Computed values

Mg3Au2 (I4/mmm), (105) surface
functional: r2SCAN meta-GGA
surface energy γ: 0.86 J/m^2

Fe4AlSi3 (P4/mmm, no. 123), (101) face, no spin
functional: r2SCAN meta-GGA
surface energy γ: 2.89 J/m^2

lead tetraborate (PbB4O7) (Pmn21, no. 31), (010) face
functional: r2SCAN meta-GGA
surface energy γ: 0.79 J/m^2

ordered Ga0.25Al0.75N (Pm, no. 6), (001) face
functional: r2SCAN meta-GGA
surface energy γ: 2.17 J/m^2

Ba3MoN3 (P63/m, no. 176), (10-10) face
functional: r2SCAN meta-GGA
surface energy γ: 0.61 J/m^2

Sc2Rh3Zn (P-3m1, no. 164), (10-10) face
functional: r2SCAN meta-GGA
surface energy γ: 2.01 J/m^2

MgCd4O5 (I-4), (110) surface
functional: r2SCAN meta-GGA
surface energy γ: 1.24 J/m^2

Sr5Al6 (P-6m2, no. 187), (10-13) face
functional: r2SCAN meta-GGA
surface energy γ: 0.75 J/m^2

Sc3Al (P63/mmc, no. 194), (0001) face
functional: r2SCAN meta-GGA
surface energy γ: 1.33 J/m^2

ilmenite magnesium titanium trioxide, (0001) face
functional: r2SCAN meta-GGA
surface energy γ: 1.21 J/m^2

Cd2ZnSe3 (Imm2), (100) surface
functional: r2SCAN+rVV10
surface energy γ: 0.48 J/m^2

orthorhombic disilver chromate, (001) face, no spin
functional: r2SCAN+rVV10
surface energy γ: 0.55 J/m^2